Computed values

PBE run on W2MoSi6 (space group #21), +2.4% axial strain in the [100] direction finished: lattice constant a = 4.727 Å, lattice constant b = 7.992 Å, lattice constant c = 6.590 Å, density = 8.433 g/cm³, mean distance to the nearest neighbour = 2.570 Å, shortest distance from Si to its first shell of neighbours = 2.562 Å
PBEsol run on Hf3NbO8 (space group Pm-3m), at 3 GPa finished: lattice constant a = 5.004 Å, density = 10.02 g/cm³, mean distance to the nearest neighbour = 2.158 Å, shortest distance from O to its first shell of neighbours = 2.154 Å, longest distance from O to its first shell of neighbours = 2.171 Å, change in volume = -1.062 %
PBEsol run on Co3Pd (space group Imm2), -2.4% biaxial strain in the (010) plane finished: lattice constant a = 2.503 Å, lattice constant b = 8.320 Å, lattice constant c = 4.294 Å, density = 10.52 g/cm³, mean distance to the nearest neighbour = 2.469 Å, shortest distance from Pd to its first shell of neighbours = 2.467 Å
r2SCAN run on H4MnO2Br2 (space group #12), +3% axial strain in the [010] direction (remark: not the ground state) finished: lattice constant a = 7.699 Å, lattice constant b = 9.146 Å, lattice constant c = 3.874 Å, density = 3.105 g/cm³, mean distance to the nearest neighbour = 1.419 Å, shortest distance from O to its first shell of neighbours = 0.976 Å [experimental value: unstrained H4MnO2Br2 (C2/m): density 3.102 g/cm³ (single crystal, 298 K, X-ray density, X-ray Weissenberg)]